Computed values

formula & case & method & remark & Bader charge of Mg (ground state) [e] & Bader charge of Mg (with the core hole, counting its charge) [e] \\
\hline
bare MgO(100) & surface Mg atom (bonded to 5 O; 2.2 Å below the adsorbate-free surface's top heavy atom) beside intact adsorbed TiCl4, coverage 0.71 per nm² & r2SCAN on r2SCAN+rVV10 geometries & a bond of the surface opens & 1.66 & 2.26 \\